Computed values

| Formula | Symmetry | Theory | Result |
|---|---|---|---|
| AlTiCu₂ | Fm3̄m, cubic | r2SCAN | crystallographic density D_x 6.28 g cm⁻³; ΔE vs. competing phases -19 meV atom⁻¹; crystal binding energy relative to isolated atoms 4.35 eV atom⁻¹; density of states at the Fermi energy 0.41 per eV per atom |
| AlBaGe | P6̄m2, hexagonal | r2SCAN | crystallographic density D_x 4.61 g cm⁻³; ΔE vs. competing phases -22 meV atom⁻¹; crystal binding energy relative to isolated atoms 3.74 eV atom⁻¹; density of states at the Fermi energy 0.46 per eV per atom |
| ScCuS₂ | P3m1, trigonal | r2SCAN+D4 | crystallographic density D_x 4.00 g cm⁻³; ΔE vs. competing phases -30 meV atom⁻¹ |
| V₂HgI₄ | Fd3̄m, cubic | r2SCAN+U+rVV10 | crystallographic density D_x 5.26 g cm⁻³ |